Simulation summary

* LiNbO3-type SnZnO3 (space group R3c, #161), +1% biaxial strain parallel to (11-20): r2SCAN total (electronic + ionic) dielectric constant 16
* GaAg2BSSe3 (space group P1, #1): r²SCAN+D3(BJ)-ATM total (electronic + ionic) dielectric constant 10
* delafossite CuYO2 (space group R-3m, #166), [11-20] axis strained uniaxially by -2%: r²SCAN+D3(BJ) total (electronic + ionic) dielectric constant 10
* Hf2CdZnMg2O8 (space group Imm2, #44): PBEsol total (electronic + ionic) dielectric constant 15
* Ca4N2ClI (space group R-3m, #166): r²SCAN+D4 total (electronic + ionic) dielectric constant 13
* SrBaTe2O6 (space group R-3, #148): r2SCAN total (electronic + ionic) dielectric constant 11
* RbIBr (space group C2/m, #12): PBEsol total (electronic + ionic) dielectric constant 9
* BaPbBO3Br (space group P3): r2SCAN total (electronic + ionic) dielectric constant 9
* Sn3PO4F3 (space group R3, #146): PBEsol total (electronic + ionic) dielectric constant 17
* GaTlCl2F4 (space group C2/m, #12): r2SCAN total (electronic + ionic) dielectric constant 11
* Mg2SrP2O8 (space group R-3, #148), at the lattice parameters of BaMg2P2O8: r²SCAN+D4 total (electronic + ionic) dielectric constant 20
* PdSrH6 (space group R-3m, #166), [0001] axis strained uniaxially by -2.25%: r2SCAN total (electronic + ionic) dielectric constant 13
* Li2O (space group Fm-3m, #225), [001] axis strained uniaxially by +3%: r²SCAN+D4 total (electronic + ionic) dielectric constant 7; vs experimental value: unstrained Li2O (Fm-3m): static permittivity = 8.8 (polycrystal, 298 K)
* AlScPAs (space group R3m, #160): r2SCAN total (electronic + ionic) dielectric constant 11
* ScBi3S6 (space group R-3): r2SCAN total (electronic + ionic) dielectric constant 33
* Sr5Se4Te (space group Immm, #71): PBEsol total (electronic + ionic) dielectric constant 12